First-principles data

1. SiHCl2 adsorbed on Ru/Si-terminated CsCl-type RuSi(110) precovered with 2.1 tmm per nm², 0.97 nm² cell, tmm: trimethylenemethane: rev-vdW-DF2 shortest adsorbate-to-substrate Si–Ru bond distance 2.33 Å, shortest adsorbate-to-substrate Cl–Ru bond distance 2.59 Å, largest Cl-Si bond length inside the adsorbate 2.24 Å, d_Si–H of the adsorbed species 1.50 Å